Compound	Space group	Theory	Result
C13H4O2S5	P-1	r²SCAN+rVV10	effective mass of conduction electrons along a direction inclined 6° to the reciprocal lattice vector a* 2.4 mₑ; electron effective mass in a direction tilted 13 degrees from the c axis 7.0 mₑ; conduction-band effective mass at 23° to the b direction 12 mₑ
cesium sodium lanthanum fluoride (CsNaLaF₅)	C2/c, #15	r2SCAN	effective mass of electrons at an angle of 10° to [101̄] 0.55 mₑ; electron mass transverse to that direction 0.63 mₑ
C5H5CoN5O3	P-1	r²SCAN+rVV10	electron mass 4° off the a-axis 3.7 mₑ; effective mass of electrons at an angle of 18° to [011] 17 mₑ; effective mass of electrons at an angle of 12° to [011̄] 23 mₑ
MgIn2F4	C2/c	r2SCAN	effective mass of electrons at an angle of 31° to [101] 0.52 mₑ; electron mass parallel to the b-axis 0.88 mₑ; effective mass of electrons at an angle of 5° to [101̄] 1.0 mₑ
copper scandium tin sulfide (CuScSnS₃)	P2₁/m, #11	r2SCAN	electron mass parallel to the b-axis 0.51 mₑ; electron effective mass along a 1.4 mₑ; conduction-band effective mass normal to the (001) plane 29 mₑ
C₂₈H₂₂N₄	P1̄, #2	r²SCAN+rVV10	effective mass of electrons at an angle of 7° to [11̄1] 0.87 mₑ; effective mass of electrons at an angle of 19° to [110] 2.8 mₑ; effective mass of electrons at an angle of 21° to [101̄] 3.5 mₑ
La2MgN2I2	I4/mmm	r²SCAN+rVV10	m_n* parallel to the (001) plane 0.88 mₑ; electron effective mass along [001] 0.58 mₑ
lithium dysprosium sulfide (LiDyS₂)	R3̄m, #166	r2SCAN	m_n* parallel to the (001) plane 0.44 mₑ; electron effective mass along [001] 0.55 mₑ
lithium nickel fluoride (LiNiF₄)	P2₁/c, #14	r²SCAN+U	effective mass of electrons at an angle of 7° to [101̄] 3.9 mₑ; effective mass of electrons at an angle of 5° to [101] 8.1 mₑ; electron mass parallel to the b-axis 11 mₑ
sodium vanadium nitride (NaVN₂)	I4̄2d, #122	r2SCAN	m_n* parallel to the (001) plane 1.4 mₑ; electron effective mass along [001] 0.80 mₑ
Ba3MoN4	Pbca	r2SCAN	electron effective mass along a 0.70 mₑ; electron effective mass along [001] 0.81 mₑ; electron mass parallel to the b-axis 3.3 mₑ
strontium uranium oxide (SrUO₃)	Pnma, #62	r²SCAN+U	electron effective mass along [001] 1.8 mₑ; electron mass parallel to the b-axis 2.3 mₑ; electron effective mass along a 2.9 mₑ
thallium strontium manganese chloride (Tl₃SrMn₂Cl₉)	P3̄m1, #164	r²SCAN+U+rVV10	m_n* parallel to the (001) plane 0.55 mₑ; electron effective mass along [001] 0.54 mₑ
silver bismuth zinc fluoride (Ag₂BiZnF₈)	P2/m, #10	r2SCAN	electron mass parallel to the b-axis 1.5 mₑ; electron m* at 2° relative to the a–b plane normal 6.4 mₑ
Ag₃RbSeS	C2/m, #12	r2SCAN	electron mass parallel to the b-axis 0.18 mₑ; electron effective mass in a direction tilted 14 degrees from the c axis 0.22 mₑ; effective mass of conduction electrons along a direction inclined 14° to the reciprocal lattice vector a* 0.24 mₑ
rubidium lanthanum samarium sulfide (Rb₃La₂SmS₆)	C2/m, #12	r²SCAN+rVV10	electron mass parallel to the b-axis 0.61 mₑ; electron mass 6° off the a-axis 0.62 mₑ; electron m* at 6° relative to the a–b plane normal 0.69 mₑ